Calculated properties

formula & space group & system & measured & functional & remark & formation energy [eV/atom] \\
\hline
Sc$_{4}$CSb$_{2}$ & I4/mmm & - & - & PET-OMat-S (machine-learned potential) & - & -0.86 \\
Bi$_{2}$InAu$_{2}$ & P2$_{1}$/m & - & - & rMS-RPBEl & doubtful: it includes the strain energy of another functional's geometry & -0.07 \\
ScBi2Se4 & R-3m & - & - & optB88-vdW & - & -0.75 \\
Au$_{3}$AsSeS$_{2}$ & Cm & - & - & LDA & - & 0.03 \\
Sn$_{4}$Fe$_{3}$ & C2/m & - & - & GGA-PBEsol & - & -0.02 \\
Mo2CrRuN4 & P-3m1 & - & - & r²SCAN & - & -0.24 \\
V5NiGe4 & Pm & - & - & r²SCAN & doubtful: it includes the strain energy of another functional's geometry & -0.13 \\
HgAuY$_{4}$ & P4/mmm & - & - & GGA-PBEsol & - & -0.46 \\
Hg1 In1 La1 S3 & Cmcm, no. 63 & - & - & PET-OMat-S (machine-learned potential) & - & -1.00 \\
ZnNiLa$_{2}$O$_{6}$ & R$\bar{3}$ & - & - & r²SCAN & - & -2.59 \\
BaPb3O4 & Cmmm & - & - & vdW-DF2 & - & -1.73 \\
Ru2As3N & Pm & - & - & GGA-PBEsol & - & -0.01 \\
Al$_{5}$Co$_{2}$Ta & I4/mmm & - & - & GGA-PBEsol & - & -0.46 \\
AlCr$_{2}$Zr$_{2}$C$_{3}$ & P6$_{3}$/mmc & - & - & GGA-PBEsol & - & -0.44 \\
PtSnTiTe$_{6}$ & Cm & - & - & MACE-MPA-0 (machine-learned potential) & - & -0.40 \\
Al$_{6}$AgPtRu$_{2}$ & Amm2 & - & - & PET-OMat-S (machine-learned potential) & - & -0.57 \\
AlV$_{2}$O$_{6}$ & C2/m & - & - & GGA-PBEsol & - & -2.53 \\
TiMgO$_{3}$ & R$\bar{3}$ & R$\bar{3}$ ordering, 62% unlike pairs & TiMgO3 (geikielite, rhombohedral, R-3): formation enthalpy = -1573 kJ/mol, or -3.2601 eV/atom (298 K) & rSCAN & doubtful: it includes the strain energy of another functional's geometry & -3.20 \\
CdIn2O4 & R3m & - & - & HSE & - & -1.47 \\
LuMg$_{4}$La$_{3}$ & P4/mmm & - & - & GGA-PBEsol & - & -0.07 \\
Ir4Zn3Si & I4/mmm & - & - & HSE & - & -0.49 \\
Mo$_{5}$TiGe$_{2}$ & P$\bar{4}$m2 & - & - & TPSS & doubtful: it includes the strain energy of another functional's geometry & -0.32 \\
Be2Zn2STe3 & R3m & - & - & LDA & doubtful: it includes the strain energy of another functional's geometry & -0.47 \\
MgY2Zn2Cd2 & P-1 & P-1 order with 43% unlike pairs & - & HSE & doubtful: it includes the strain energy of another functional's geometry & -0.31 \\